formula	space group	method	bulk modulus B0 [GPa]
ordered Ba0.25Ca0.75Te	P4/mmm	DFT-LDA	41
Ge2HgNiY	I-4m2	HISS	106
Cu4NiZr	F-43m	DFT (PBEsol)	170
Pt3Sc2Zr	Immm	DFT (PBEsol)	152
AlO6WY	P312	PET-MAD-S 1.6 (machine-learned potential)	166
NbRh2	Cmcm	SevenNet-0 (machine-learned potential)	201
Al2Co3In	P4/mmm	HSE06 hybrid DFT	181
Ca2OS	R-3m	DFT-LDA	88